Calculated properties

| Formula | Space group | Theory | Result |
|---|---|---|---|
| Fr3KTe2 | #115 | r2SCAN with spin–orbit coupling | valence-band spin-splitting energy 6 meV; spin-splitting coefficient αVB 0.09 eV Å; energy separation of the spin-split conduction bands 0.00 meV |
| CaY2Ge4O12 | #67 | r2SCAN with spin–orbit coupling | valence-band spin-splitting energy 0.00 meV; spin-splitting coefficient αVB 0.00 eV Å; energy separation of the spin-split conduction bands 0.00 meV; spin-splitting parameter α of the conduction band 0.00 eV Å |
| Ca2AsN3 | #64 | r2SCAN with spin–orbit coupling | valence-band spin-splitting energy 0.00 meV; spin-splitting coefficient αVB 0.00 eV Å; energy separation of the spin-split conduction bands 0.00 meV; spin-splitting parameter α of the conduction band 0.00 eV Å |
| SnO | Pmn21 | r2SCAN with spin–orbit coupling | valence-band spin-splitting energy 1 meV; spin-splitting coefficient αVB 0.05 eV Å; energy separation of the spin-split conduction bands 150 meV |
| LiAgS4O14 | #2 | r2SCAN with spin–orbit coupling | valence-band spin-splitting energy 0.00 meV; spin-splitting coefficient αVB 0.00 eV Å; energy separation of the spin-split conduction bands 0.00 meV; spin-splitting parameter α of the conduction band 0.00 eV Å |
| SrAgBr2Cl | #11 | r2SCAN with spin–orbit coupling | valence-band spin-splitting energy 0.00 meV; spin-splitting coefficient αVB 0.00 eV Å; energy separation of the spin-split conduction bands 0.00 meV; spin-splitting parameter α of the conduction band 0.00 eV Å |
| AgNbMoO6 | #163 | r2SCAN with spin–orbit coupling | valence-band spin-splitting energy 0.00 meV; spin-splitting coefficient αVB 0.00 eV Å; energy separation of the spin-split conduction bands 0.00 meV; spin-splitting parameter α of the conduction band 0.00 eV Å |
| CaCeF6 | #225 | r2SCAN with spin–orbit coupling | valence-band spin-splitting energy 0.00 meV; spin-splitting coefficient αVB 0.00 eV Å; energy separation of the spin-split conduction bands 0.00 meV; spin-splitting parameter α of the conduction band 0.00 eV Å |
| magnesium indium telluride | #166 | r2SCAN with spin–orbit coupling | valence-band spin-splitting energy 0.00 meV; spin-splitting coefficient αVB 0.00 eV Å; energy separation of the spin-split conduction bands 0.00 meV; spin-splitting parameter α of the conduction band 0.00 eV Å |
| KZn2Br5 | P21/m | r2SCAN with spin–orbit coupling | valence-band spin-splitting energy 0.00 meV; spin-splitting coefficient αVB 0.00 eV Å; energy separation of the spin-split conduction bands 0.00 meV; spin-splitting parameter α of the conduction band 0.00 eV Å |
| C10H18BF3NO3PS | #2 | r2SCAN with spin–orbit coupling | valence-band spin-splitting energy 0.00 meV; spin-splitting coefficient αVB 0.00 eV Å; energy separation of the spin-split conduction bands 0.00 meV; spin-splitting parameter α of the conduction band 0.00 eV Å |
| C10H17NO3S | #2 | r2SCAN with spin–orbit coupling | valence-band spin-splitting energy 0.00 meV; spin-splitting coefficient αVB 0.00 eV Å; energy separation of the spin-split conduction bands 0.00 meV; spin-splitting parameter α of the conduction band 0.00 eV Å |
| RbKTe | #216 | r2SCAN with spin–orbit coupling | valence-band spin-splitting energy 0.00 meV; energy separation of the spin-split conduction bands 0.00 meV |
| SrSn2O3 | #54 | r2SCAN with spin–orbit coupling | valence-band spin-splitting energy 0.00 meV; spin-splitting coefficient αVB 0.00 eV Å; energy separation of the spin-split conduction bands 0.00 meV; spin-splitting parameter α of the conduction band 0.00 eV Å |
| BaCaPdO3 | C2/m | r2SCAN with spin–orbit coupling | valence-band spin-splitting energy 0.00 meV; spin-splitting coefficient αVB 0.00 eV Å; energy separation of the spin-split conduction bands 0.00 meV; spin-splitting parameter α of the conduction band 0.00 eV Å |
| LaSbO3 | #160 | r2SCAN with spin–orbit coupling | valence-band spin-splitting energy 17 meV; energy separation of the spin-split conduction bands 0.00 meV; spin-splitting parameter α of the conduction band 0.13 eV Å |
| (NH4)2S | #225 | r2SCAN with spin–orbit coupling | valence-band spin-splitting energy 0.00 meV; spin-splitting coefficient αVB 0.00 eV Å; energy separation of the spin-split conduction bands 0.00 meV; spin-splitting parameter α of the conduction band 0.00 eV Å |
| niobium(V) oxynitride | #12 | r2SCAN with spin–orbit coupling | valence-band spin-splitting energy 0.00 meV; spin-splitting coefficient αVB 0.00 eV Å; energy separation of the spin-split conduction bands 0.00 meV; spin-splitting parameter α of the conduction band 0.00 eV Å |
| LiTiIrSi | #216 | r2SCAN with spin–orbit coupling | valence-band spin-splitting energy 14 meV; spin-splitting coefficient αVB 0.14 eV Å; energy separation of the spin-split conduction bands 0.00 meV |
| BaScF5 | #71 | r2SCAN with spin–orbit coupling | valence-band spin-splitting energy 0.00 meV; spin-splitting coefficient αVB 0.00 eV Å; energy separation of the spin-split conduction bands 0.00 meV; spin-splitting parameter α of the conduction band 0.00 eV Å |
| Pb2YPaS6 | #146 | r2SCAN with spin–orbit coupling | valence-band spin-splitting energy 30 meV; energy separation of the spin-split conduction bands 84 meV |
| Mg5O(OH)8 | #164 | r2SCAN with spin–orbit coupling | valence-band spin-splitting energy 0.00 meV; spin-splitting coefficient αVB 0.00 eV Å; energy separation of the spin-split conduction bands 0.00 meV; spin-splitting parameter α of the conduction band 0.00 eV Å |
| Cs2AlHF4 | P4/mmm | r2SCAN with spin–orbit coupling | valence-band spin-splitting energy 0.00 meV; spin-splitting coefficient αVB 0.00 eV Å; energy separation of the spin-split conduction bands 0.00 meV; spin-splitting parameter α of the conduction band 0.00 eV Å |
| KLiO | #64 | r2SCAN with spin–orbit coupling | valence-band spin-splitting energy 0.00 meV; spin-splitting coefficient αVB 0.00 eV Å; energy separation of the spin-split conduction bands 0.00 meV; spin-splitting parameter α of the conduction band 0.00 eV Å |